Task: estimate the r²SCAN result for an In atom (neighbours O at 2.05, 2.13 and 2.16 Å; nearest metal Zn at 3.02 Å; 2.11 Å from the defect) with the most spin in its sphere at an O vacancy (charge +1; the missing O was bonded to 2 In and 1 Zn; nearest metals In at 2.1 Å, Zn at 2.4 Å, Zn at 2.8 Å, Zn at 3.7 Å and Ga at 4.0 Å) in reduced-density amorphous InGaZnO₄ (ρ = 4.75 g cm⁻³) (remark: not checked against measurements; a learned potential made the glass; this method's Ga and In couplings were 30 to 70% too small in two measured radicals; the isotropic part lacks core polarization; this form is never the stable one in HSE06).
Answer: isotropic ¹¹⁵In hyperfine coupling 6941 MHz, principal ¹¹⁵In hyperfine value (smallest in size) 6843 MHz, principal ¹¹⁵In hyperfine value (middle in size) 6844 MHz and principal ¹¹⁵In hyperfine value (largest in size) 7137 MHz